Calculated properties

formula  space group  system  functional  result
Ti3MoCuNi  I4/mmm  +2% biaxial strain in the (110) plane  AM05  density of states within about 0.4 eV of the Fermi level 1.156 states/eV per atom
WMo3N4  P-6m2, #187  -  r²SCAN  density of states within about 0.4 eV of the Fermi level 0.516 states/eV per atom
W2N  Pmmn  -  LDA  density of states within about 0.4 eV of the Fermi level 0.345 states/eV per atom
Ni2PdPt3Sb6  R-3  -  LDA  density of states within about 0.4 eV of the Fermi level 0.507 states/eV per atom; energy of mixing from NiPtSb2 and PdPtSb2 in the P-3m1 structure 9.609 meV/atom
Cu4CdSrO6  Pmm2, #25  -  WC  density of states within about 0.4 eV of the Fermi level 0.299 states/eV per atom
Hg3Sc6CdMg2  Cmmm, #65  constrained to the Mg2CdSc6Zn3 lattice  r²SCAN  density of states within about 0.4 eV of the Fermi level 0.870 states/eV per atom
Cd3YLa2  P-3m1, #164  -  SCAN  density of states within about 0.4 eV of the Fermi level 0.948 states/eV per atom
CaLa2CSn  P4/mmm  -  LDA (VWN)  density of states within about 0.4 eV of the Fermi level 0.353 states/eV per atom
Cu4PdZn3  Im-3m, #229  -  HSE06  density of states within about 0.4 eV of the Fermi level 0.244 states/eV per atom; highest zone-centre vibration of the computed cell 235.4 cm⁻¹
GaNi2Pd  P4/mmm, #123  -  PBEsol  density of states within about 0.4 eV of the Fermi level 0.962 states/eV per atom; spin polarisation near the Fermi level -30.78 %; shear modulus (Hill average) 75.18 GPa; Young's modulus (Hill average) 200.2 GPa; highest zone-centre vibration of the computed cell 279.2 cm⁻¹; largest spin moment on one atom 0.359 μB
AlInTe2  C2/m, #12  -  HSE06  density of states within about 0.4 eV of the Fermi level 0.151 states/eV per atom
WTi2C2Si  P3m1, #156  -  LDA  density of states within about 0.4 eV of the Fermi level 0.398 states/eV per atom
HfTa2Pt2S10  C2/m  -0.75% biaxial strain in the (100) plane  LDA  density of states within about 0.4 eV of the Fermi level 0.291 states/eV per atom
ZnWTa2  P4/mmm, #123  -  HSE06  density of states within about 0.4 eV of the Fermi level 0.330 states/eV per atom; highest zone-centre vibration of the computed cell 219.8 cm⁻¹
In6Zn3HfLa2  C2/m, #12  -  PBEsol  density of states within about 0.4 eV of the Fermi level 0.428 states/eV per atom; shear modulus (Hill average) 39.80 GPa; Young's modulus (Hill average) 100.1 GPa; highest zone-centre vibration of the computed cell 181.1 cm⁻¹; energy of mixing from HfZnIn2 and LaZnIn2 in the P4/mmm structure 13.42 meV/atom; Poisson's ratio (Hill average) 0.258
InNi6Sb  P-6m2, #187  -  r²SCAN  density of states within about 0.4 eV of the Fermi level 0.860 states/eV per atom; highest zone-centre vibration of the computed cell 268.0 cm⁻¹; energy of mixing from Ni3In and Ni3Sb in the P63/mmc structure -17.60 meV/atom
Co3MnLa2Ge4  C222, #21  -  r²SCAN  density of states within about 0.4 eV of the Fermi level 0.713 states/eV per atom; spin polarisation near the Fermi level -18.61 %; highest zone-centre vibration of the computed cell 268.9 cm⁻¹; largest spin moment on one atom 3.757 μB
PdLuAs  Pnma, #62  -  TPSS  density of states within about 0.4 eV of the Fermi level 0.111 states/eV per atom
WNbZrSnS8  P-1  -  PBEsol  density of states within about 0.4 eV of the Fermi level 0.360 states/eV per atom; shear modulus (Hill average) 27.80 GPa; Young's modulus (Hill average) 66.31 GPa; Poisson's ratio (Hill average) 0.193; longitudinal speed of sound in a polycrystal 3.906 km/s; transverse speed of sound in a polycrystal 2.410 km/s
Pd3Ga3Nb2  C222, #21  -  HSEsol  density of states within about 0.4 eV of the Fermi level 0.553 states/eV per atom; highest zone-centre vibration of the computed cell 246.3 cm⁻¹
Mg2NiAl3  P63/mmc  -  r²SCAN  density of states within about 0.4 eV of the Fermi level 0.299 states/eV per atom
Zn4Cu6VTa  I4/mmm, #139  sheared by +3.6% between the [110] and [001] axes  r²SCAN  density of states within about 0.4 eV of the Fermi level 0.472 states/eV per atom; energy relative to the unstrained cell 5.175 meV/atom; shear stress 3.617 GPa
Al3Mo  Fmmm, #69  -  BEEF-vdW  density of states within about 0.4 eV of the Fermi level 0.732 states/eV per atom
SnNbZr  I4/mmm, #139  -  rVV10  density of states within about 0.4 eV of the Fermi level 0.622 states/eV per atom
NiPt3Si8  Pm-3m  -  PBEsol  density of states within about 0.4 eV of the Fermi level 0.338 states/eV per atom
MoZr5N6  P-6m2, #187  -  AM05  density of states within about 0.4 eV of the Fermi level 0.411 states/eV per atom
Zn3Co6Si2Ge  Cmmm, #65  biaxially strained by +2% in the (001) plane  r²SCAN+SOC  density of states within about 0.4 eV of the Fermi level 0.527 states/eV per atom; energy relative to the unstrained cell 5.795 meV/atom; mean in-plane stress, positive in tension 4.810 GPa
NiMnCo4Fe6  C2/m, #12  -  r²SCAN  density of states within about 0.4 eV of the Fermi level 0.546 states/eV per atom; spin polarisation near the Fermi level -47.12 %; largest spin moment on one atom 3.061 μB
hexagonal close-packed ruthenium metal  -  -  LDA  density of states within about 0.4 eV of the Fermi level 0.781 states/eV per atom
SnAg4  I4/m, #87  -  r²SCAN  density of states within about 0.4 eV of the Fermi level 0.265 states/eV per atom
Ga2PN  P4/mmm, #123  -  optB88-vdW  density of states within about 0.4 eV of the Fermi level 0.430 states/eV per atom
Ta6Zr3B2C  C2/m, #12  -  AM05  density of states within about 0.4 eV of the Fermi level 0.652 states/eV per atom